DFT results

Compound	System	Method	Remark	Fermi level position above the GaN VBM where the stable charge state changes between +3 and +2 [eV]
complex of one nitrogen vacancy and 2 hydrogen atoms near the interface of Si3N4 on the polar surfaces of GaN	1.5 Å into amorphous Si3N4 from interface 1 (Ga face, (0001), of GaN)	r²SCAN	one site in one model; a metastable level in HSE06; the passivant doesn't stay bonded at the defect; the defect moves or rebonds away from this site; the same calculation in HSE06 missed its lab check	1.20